First-principles data

Fe2Ti3Sb(PO4)6 (P1)
functional: r2SCAN+U
⟨V_Bader⟩(Fe): 11.1 Å^3
⟨V_Bader⟩(Ti): 7.4 Å^3
⟨V_Bader⟩(Sb): 16.0 Å^3
⟨V_Bader⟩(P): 2.8 Å^3
⟨V_Bader⟩(O): 15.2 Å^3

LaMgSi (C2/m)
functional: DFT (r2SCAN)
⟨V_Bader⟩(La): 25.8 Å^3
⟨V_Bader⟩(Mg): 13.3 Å^3
⟨V_Bader⟩(Si): 35.2 Å^3